We ran r2SCAN+rVV10 on AcHTe [P-6m2, No. 187] and found that its electron band mass is 0.28 m_e.
We ran r2SCAN meta-GGA on Ca2Ru2Ga2C [C2/m] and found that its imaginary part of the dielectric constant due to interband transitions at 3 eV is 11 and its imaginary part of the dielectric constant due to interband transitions at 5 eV is 5.5.
When Cs3Bi2 [C2/c, No. 15] is calculated with HSE06 hybrid DFT, the theoretical smallest direct band-gap energy Eg,dir is 0.13 eV.
We ran r2SCAN+rVV10 on Rb4ZnSb2 [R-3m, No. 166] and found that its E_form is -0.54 eV atom⁻¹.
When Mg5Rh4Cu [P4/mmm, No. 123] is calculated with r2SCAN meta-GGA, the Rh 4d PDOS at EF (states/eV/Rh atom) is 0.52 and the Cu 3d PDOS at EF (states/eV/Cu atom) is 0.044.
When Sr3Ta4O12F2 [R-3m, No. 166] is calculated with r2SCAN meta-GGA, the average volume per atom is 14.0 A^3/atom.
We ran r2SCAN meta-GGA on La2IrIn [P4/mmm, No. 123] and found that its Re εr at 633 nm wavelength is -4.9 and its ε″(633 nm) is 15.
When Cs2KNiF6 [I4/mmm, No. 139] is calculated with r2SCAN+U, the TCW is 0.42 K.
When Hf4C2SbP [P-6m2, No. 187] is calculated with r2SCAN meta-GGA, the occupation n_5d per Hf atom is 3.0, the occupation n_2p per C atom is 3.4, the C 2p-band center vs. EF (occupied states) is -3.59 eV, the occupation n_5s per Sb atom is 1.5, the Sb 5s-band center vs. EF (occupied states) is -10.17 eV and the occupation n_5p per Sb atom is 3.5.
We ran r2SCAN meta-GGA on Pd12AgBi3 [P4/mmm, No. 123] and found that its imaginary part of the dielectric constant due to interband transitions at 0.5 eV is 55, its imaginary part of the dielectric constant due to interband transitions at 0.75 eV is 65, its imaginary part of the dielectric constant due to interband transitions at 1 eV is 54, its imaginary part of the dielectric constant due to interband transitions at 1.25 eV is 49, its imaginary part of the dielectric constant due to interband transitions at 1.5 eV is 42 and its imaginary part of the dielectric constant due to interband transitions at 2 eV is 35.
We ran r2SCAN meta-GGA on La3PdIn12 [P4/mmm, No. 123] and found that its Re εr at 633 nm wavelength is -18 and its ε″(633 nm) is 23.
When ZrTiGe [P-62m, No. 189] is calculated with r2SCAN meta-GGA, the worst-axis resistivity scaling figure of merit ρ0 × λ is 53.4 ×10⁻¹⁶ Ω m².